{"compound": "slab model of the tetragonal Hf0.5Zr0.5O2 (101) surface (P42/nmc, free-standing, 5 cation layers)", "system": "2 O replaced (2 F for each) per 45 Å² surface cell per side, layer-by-layer Hf/Zr ordering, indices of the 3.6 × 3.6 × 5.2 Å bulk cell", "method": "r2SCAN+rVV10", "remark": "not checked against measurements", "d_1,2 (cation layers numbered from the higher-E_vac surface) [Å]": 3.033, "d_2,3 (cation layers numbered from the higher-E_vac surface) [Å]": 2.982, "d_3,4 (cation layers numbered from the higher-E_vac surface) [Å]": 2.979, "d_4,5 (cation layers numbered from the higher-E_vac surface) [Å]": 3.018}
{"compound": "isolated Si⁰–Hf⁰ atom pair", "system": "lowest state found, E(AB) − E(A) − E(B)", "method": "scalar-relativistic MP2", "remark": "not checked against measurements; lacks spin-orbit coupling, which matters here", "V(r = 0.9 Å) [eV]": 184.1, "V(r = 1 Å) [eV]": 117.5, "V(r = 1.1 Å) [eV]": 75.11, "V(r = 1.2 Å) [eV]": 47.78, "V(r = 1.3 Å) [eV]": 30.36, "V(r = 1.4 Å) [eV]": 19.11}
{"compound": "O grain-boundary diffusion in the Σ = 11 (113)[1-10] symmetric tilt GB of FCC Rh", "method": "GGA-PBEsol", "remark": "the same calculation in r2SCAN missed its lab check", "[1-10] diffusion activation energy, migration plus any defect formation [eV]": 0.73, "[33-2] diffusion activation energy, migration plus any defect formation [eV]": 1.49, "activation energy in the easiest direction minus the bulk value [eV]": -0.75, "activation energy of the triple product sδD_gb minus that of bulk diffusion (easiest direction) [eV]": -1.46}
{"compound": "the gas-phase reaction C6H5NH2 + Si(OCH3)(OSiH3)3 → Si(OH)(OSiH3)3 + C6H5NHCH3", "system": "second reactant: a molecular model of a methoxy group; surface modeled: silica", "method": "transition-state theory with Eckart tunneling on ωB97M-V//ωB97X-D3(BJ)", "remark": "not checked against measurements", "base-10 logarithm of the limiting high-pressure rate constant k_∞ in cm³ molecule⁻¹ s⁻¹ at 100 °C": -55.0, "base-10 logarithm of the limiting high-pressure rate constant k_∞ in cm³ molecule⁻¹ s⁻¹ at 200 °C": -46.9, "base-10 logarithm of the limiting high-pressure rate constant k_∞ in cm³ molecule⁻¹ s⁻¹ at 300 °C": -41.6, "base-10 logarithm of the limiting high-pressure rate constant k_∞ in cm³ molecule⁻¹ s⁻¹ at 400 °C": -37.8}
{"compound": "a-Al2O3 (7.2 OH/nm²)", "system": "N atom (bonded to 2 C and Si, and to Al of the surface) of intact adsorbed SiH2(NMe2)2, coverage 0.90 × 10¹⁴ cm⁻²", "method": "PBEsol ΔSCF on r2SCAN+rVV10 geometries", "remark": "not checked against measurements; one small patch, and a learned potential made the glass; the surface is metastable, as it has a lower form", "core-level N 1s binding-energy shift (relative to N bonded to 2 C and Si in gaseous SiH2(NMe2)2) [eV]": 0.72}
{"compound": "cyclo[C(CH3)CH2CH2CHCH] adsorbed on Ru(0001)", "method": "rev-vdW-DF2", "closest C(ads)–Ru(surf) contact [Å]": 2.14, "closest H(ads)–Ru(surf) contact [Å]": 1.98, "longest C-C bond length in the adsorbate [Å]": 1.54, "intra-adsorbate C–H bond length [Å]": 1.14}
{"compound": "bare TiN(100) versus amorphous SiO2 with 4.1 OH per nm²", "system": "initial uptake of (1-ethyl-1,4-cyclohexadiene)(ethylbenzene)ruthenium after the inhibitor pyridine (100 Pa; a layer with a one-molecule gap in each cell wherever it stays), precursor at 10 Pa", "method": "transition-state theory on optB88-vdW//r2SCAN+rVV10 (no better than guessing on published processes)", "remark": "r2SCAN+rVV10 missed its lab check on sticking probabilities; first steps on ideal surfaces, not a film's selectivity; one patch of a glass that a learned potential made; the reference surface relaxed to a lower form; the slab has a lower form; this approach missed its lab check on selectivity; uptake on SiO2 is rough; uptake on TiN(100) may be too low", "lg of the uptake rate on TiN(100) relative to that on SiO2, at 150 °C": -47.4}
{"compound": "clean W(110) surface", "system": "surface W atom (bonded to 10 W, and to O of the adsorbate; level with the adsorbate-free surface's top heavy atom; one of 2 alike) beside reacted acetic acid (split into C2H4O (on W) and O (on W)), coverage 0.88 × 10¹⁴ cm⁻²", "method": "r2SCAN on r2SCAN+rVV10 geometries", "remark": "other products may be lower", "Bader effective charge of tungsten in the ground state [e]": 0.33, "q_Bader(W) with the core hole (hole charge included) [e]": -0.23, "CLS_max − CLS_min for W 4f7/2 over like atoms (initial state) [eV]": 0.21}
{"compound": "Al-doped monoclinic HfO2 (P21/c) with 6.25% of cation sites doped, charge-compensating O vacancies on 1.56% of O sites and uncompensated O vacancies on a further 3.12%", "system": "relaxed lattice parameters and positions (zero stress), one Hf30Al2O61 SQS, no configurational averaging", "method": "HSE", "remark": "not checked against measurements", "min(a_pc, b_pc, c_pc) [Å]": 5.120, "intermediate pseudocubic lattice parameter [Å]": 5.134, "longest edge of the pseudocubic cell [Å]": 5.283}
{"compound": "h-BN", "space_group": "P63/mmc", "system": "interstitial Pd", "method": "r2SCAN+rVV10", "nearest-neighbour distance d_NN of Pd (neighbour: N), charge +2 [Å]": 2.35, "nearest-neighbour distance d_NN of Pd (neighbour: N), charge +1 [Å]": 2.15, "nearest-neighbour distance d_NN of Pd (neighbour: B), charge 0 [Å]": 2.16, "nearest-neighbour distance d_NN of Pd (neighbour: B), charge -2 [Å]": 2.15}
{"compound": "gas-phase dissociative ionization e⁻ + PtCp(OH) → Pt(OH)⁺ + Cp + 2 e⁻", "method": "ωB97M-V//ωB97X-D3(BJ)", "remark": "not checked against measurements", "0 K thermochemical limit for the reaction [eV]": 12.35}
{"compound": "isolated Mn⁰–Ba⁰ atom pair", "system": "lowest state found, a positive value means Ba is the positive end of the dipole", "method": "scalar-relativistic r2SCAN", "electric dipole moment μ(r = 2.2 Å) [D]": 5.47, "electric dipole moment μ(r = 2.4 Å) [D]": 5.33, "electric dipole moment μ(r = 2.6 Å) [D]": 5.56}
{"compound": "a free-standing (001) film of 6 cation layers cut from polar orthorhombic (Pca21) ZrO2", "system": "polar axis c, 1×2 cell, with 2 × (OH⁻ added on the positive face and H⁺ added on the negative face), doped with 2 Al for Zr and 1 O vacancy per 53 Å² cell, dopants in the outermost cation layer at the polarization's negative face", "method": "one-shot HSE06 on r2SCAN+rVV10 orbitals and geometries", "remark": "not checked against measurements; includes a lasting rearrangement of the host", "dopant solution energy with corundum Al2O3 and monoclinic ZrO2 as reservoirs [eV per Al]": -0.023}
{"compound": "otherwise clean Si(001)-(2×1) with one subsurface Ge atom directly below the reaction site", "system": "reaction SiH3* → SiH2* + H* (decomposition of an adsorbed fragment; the group's H moves to a surface Si atom that is three or more bonds from its site, and its Si atom bonds to a surface Si atom that is bonded to its site) at the two atoms of one dimer (Si-SiH3 and Si-H), 2.36 nm² supercell", "method": "RPBE//r2SCAN+rVV10", "remark": "r2SCAN+rVV10 missed its lab check on barriers; a bare dimer is flat rather than buckled in some state; a spin crossing wasn't calculated; a structure isn't fully relaxed", "activation barrier [eV]": 1.13}
{"compound": "β-Si3N4", "space_group": "P63/m", "system": "O on N's site next to P on Si's site, charge +1, spin 1/2, on the N site with 3 Si at a mean 1.73 Å, about Cs symmetry, nucleus: O with 2 Si at 1.65 Å, part of the defect, 3.04 Å from the atom with the most spin", "method": "HSE", "remark": "this charge is never the stable one", "isotropic hyperfine parameter a for ¹⁷O [MHz]": 0.55, "A_dip(¹⁷O) (A∥ = A_iso + 2A_dip) [MHz]": -0.13, "eQV_zz/h at the ¹⁷O nucleus [MHz]": -5.53, "quadrupolar asymmetry parameter η_Q": 0.30, "N↑ − N↓ in the atom's Voronoi cell [electrons]": -0.001}
{"compound": "bare p(2x2) Si(100) slab with buckled Si–Si dimers", "system": "band of the rock of CH3 bonded to N (mixed with the rock of CH3 bonded to C; the lower in wavenumber of 2 such; 7 modes per cell) at the reacting site after the step Hf(NEtMe)4 → Hf(NEtMe)3* + NEtMe*, 1.2 nm² surface cell", "method": "rev-vdW-DF2", "remark": "not checked against measurements; the product may have lower forms", "out-of-plane IR intensity per cell [km/mol]": 4.1}
{"compound": "InP (indium phosphide)", "system": "V(In), charge -2, spin 1/2, about C3v symmetry, nucleus: In with 4 P at 2.53 to 2.60 Å, 6.37 Å from the atom with the most spin, mean of 3 alike", "method": "r2SCAN on HSE06 geometries", "N↑ − N↓ in the atom's Voronoi cell [electrons]": 0.006}
{"compound": "hydroxylated m-ZrO2(-111) with 4.5 bridging OH/nm²", "system": "reaction Ru(tmm)(CO)3 → Ru(tmm)(CO)2* + CO (Ru(tmm)(CO)3 = tricarbonyl(trimethylenemethane)ruthenium) at a full inhibitor layer of bis(dimethylamino)dimethylsilane (bound by SiMe2(NMe2)2 + H* → SiC4H12N* + C2H7N; 2.3 per nm²), 1.33 nm² surface unit cell, gas-phase pressure of 10 Pa", "method": "transition-state theory on HSE06-D3(BJ)//r2SCAN+rVV10", "remark": "not checked against measurements; from a constrained structure, not a true saddle; the final products' energy is unknown; the reference layer relaxed to a lower form; with estimated vibrations", "log10 of net reaction events per site per second at 150 °C, disregarding competing reactions": -68.8, "log10 of net reaction events per site per second at 250 °C, disregarding competing reactions": -55.8, "log10 of net reaction events per site per second at 350 °C, disregarding competing reactions": -47.0}
{"compound": "interstitial O at the coincidence interface of B20 CoSi(001) with two sheets of graphene", "system": "one solute atom in 0.77 nm², cells matched 4:15 at the surfaces, in-plane twist 15°, graphene strains 0.8% and -3%", "method": "r2SCAN+rVV10", "remark": "not checked against measurements; an idealized interface, with no sites tried inside the graphene; may not be fully relaxed; the host has moments that may be an artifact; the interface was relaxed in a higher electronic state", "E_seg at the most stable site, relative to a bulk CoSi interstitial site (negative = bound) [eV]": -3.77}
{"compound": "gas-phase dissociation ZrCl(OMe)3⁺ → ZrCl(OMe)2 + OCH3⁺ (rearranged)", "method": "ωB97M-V//ωB97X-D3(BJ)", "remark": "not checked against measurements", "energy change on dissociation at 0 K [eV]": 2.56}
{"compound": "amorphous ternary oxide containing indium and gallium in a mole ratio of 3 to 1", "system": "O atom (bonded to 3 In and 1 Ga; 2.40 Å from the defect) at interstitial H (charge +1; as a hydroxyl; nearest metals Ga at 2.4 Å, In at 2.5 Å, Ga at 2.5 Å, In at 2.6 Å and In at 3.3 Å)", "method": "r²SCAN", "remark": "not checked against measurements; a learned potential made the glass; without the cell's charged background, about 0.2 eV higher per unit of positive charge; with the core hole its sign may differ", "initial-state O 1s core-level shift (CLS) from the mean O binding energy in the defect-free film [eV]": 0.05, "initial-state O 1s core-level binding energy shift relative to the same atom in the defect-free structure [eV]": 0.11}
{"compound": "β-ZrF4(100) slab", "system": "ligand transfer F* + Si(CH3)3(NMe2) → NMe2* + SiF(CH3)3, which hands NMe2 to a top Zr atom (originally bonded to 6 F), 1.54 nm² supercell", "method": "ωB97M-V//r2SCAN+rVV10", "remark": "r2SCAN+rVV10 missed its lab check on barriers; a lower path may exist", "forward activation barrier starting from the adsorbed reactant [eV]": 1.50, "E_TS − E_separated reactants [eV]": -0.26, "backward barrier from the adsorbed product state [eV]": 0.89, "overall barrier including desorption (largest rise from any state to a later one) [eV]": 1.50}
{"compound": "methylated amorphous SiO2 as a model for SiOCH, with 2.8 Si–CH3 nm⁻² and 1.4 OH nm⁻²", "system": "HfCl4 adsorbed on a full inhibitor layer of acetic acid (bound by AcOH + OH* → C2H3O2* + H2O; 0.7 per nm²), 1.45 nm² surface unit cell, gas-phase pressure of 10 Pa", "method": "transition-state theory on HSE06-D3(BJ)//r2SCAN+rVV10", "remark": "not checked against measurements; one patch of a glass that a learned potential made; the slab may have a lower form; with estimated vibrations", "lg θ_eq for molecular adsorption at 250 °C, with no reactions considered": -2.0}
{"compound": "dissociative electron attachment to gas-phase CoBr(CO)3 producing CoBr(CO)2⁻ and CO", "method": "r2SCAN-D4//ωB97X-D3(BJ)", "remark": "not checked against measurements; a ground state's spin is unsure", "0 K thermochemical limit for the reaction [eV]": -0.99}
{"compound": "TiSi2 (titanium disilicide)", "space_group": "No. 70", "system": "(101) slab, axes: 4.8 × 8.3 × 8.5 Å", "method": "RPBE//rev-vdW-DF2", "remark": "not checked against measurements", "surface formation energy [J/m^2]": 1.68}
{"compound": "gas-phase dissociation TiCl3(NMe2) → TiCl2(NMe2) + Cl", "method": "r2SCAN-D4//ωB97X-D3(BJ)", "remark": "not checked against measurements", "ΔE_diss(0 K) [eV]": 4.38}
{"compound": "gas-phase reaction [LiF]2 → 2 LiF", "method": "a collision-limit estimate on r2SCAN-D4//PBE0-D3(BJ)", "remark": "not checked against measurements", "log10(k∞,max/s⁻¹) at 200 °C": -11.0, "log10(k∞,max/s⁻¹) at 300 °C": -6.2, "log10(k∞,max/s⁻¹) at 400 °C": -2.8}
{"compound": "the reaction Al(C2H5)I* → AlI* + C2H5* on Al-terminated γ-TiAl(110)", "method": "rev-vdW-DF2", "remark": "this method puts whole depositions too far uphill", "reaction energy E_rxn, non-interacting separate adsorbates [eV]": 0.34}
{"compound": "the gas-phase dissociative electron attachment e⁻ + TaCl5(py) → TaCl5⁻ + pyridine", "system": "py: pyridine", "method": "B2GP-PLYP-D3(BJ)//ωB97X-D3(BJ)", "remark": "not checked against measurements", "0 K thermochemical limit for the reaction [eV]": -1.05}
{"compound": "amorphous HfO2 with 6.7 OH per nm²", "system": "reaction [C2H3O2]* + Hf(MeCp)2Me(OMe) → Me* + [C2H3O2]Hf(MeCp)2(OMe)* (Hf(MeCp)2Me(OMe) = methoxo(methyl)bis(methylcyclopentadienyl)hafnium) at a full inhibitor layer of acetic acid (bound by AcOH + OH* → C2H3O2* + H2O; 6.7 per nm²), 1.19 nm² cell", "method": "r2SCAN+rVV10", "remark": "not checked against measurements; one patch of a glass that a learned potential made; other bonds change too", "energy of the transition state with respect to the separated reactants [eV]": 1.04, "E_TS − E_IS, with the adsorbed state as initial state (IS) [eV]": 1.92, "adsorbed-product state energy with respect to the isolated reactants [eV]": 0.88}
{"compound": "amorphous InGaZnO_x (In/Ga/Zn molar ratio 2/1/1)", "system": "O atom (neighbours In at 2.08 Å (which has 6 O), In at 2.15 Å (4 O), In at 2.15 Å (5 O), In at 2.57 Å (5 O); 3.49 Å from the defect) at an O vacancy (charge 0; the missing O was bonded to 4 In; nearest metals In at 1.9 Å, In at 2.2 Å, In at 2.6 Å, In at 2.7 Å and Zn at 3.2 Å)", "method": "HSE06 on r2SCAN geometries", "remark": "such values missed their lab check; a learned potential made the glass", "NQCC C_Q for ¹⁷O [MHz]": -2.67, "η_Q": 0.41}
{"compound": "gaseous B(SiH3)", "system": "name: (silyl)boron", "method": "binary-encounter-Bethe (BEB) theory on Hartree-Fock orbitals with an ωB97M-V threshold", "remark": "not checked against measurements; a structure keeps a stray imaginary mode", "electron-impact total ionization cross section (TICS) at 10 eV [Å²]": 0.413, "electron-impact total ionization cross section (TICS) at 12 eV [Å²]": 0.919, "electron-impact total ionization cross section (TICS) at 15 eV [Å²]": 1.79, "electron-impact total ionization cross section (TICS) at 20 eV [Å²]": 3.55, "electron-impact total ionization cross section (TICS) at 30 eV [Å²]": 5.75, "electron-impact total ionization cross section (TICS) at 50 eV [Å²]": 6.99}